r2SCAN+rVV10 run on Ta2O5 [No. 59] finished: calculated width of the largest electronic gap close to E_F = 2.643 eV, calculated highest occupied to lowest unoccupied eigenvalue gap = 2.643 eV; vs observed: Ta2O5 (phase not stated): band gap = 4.2 eV (300 K)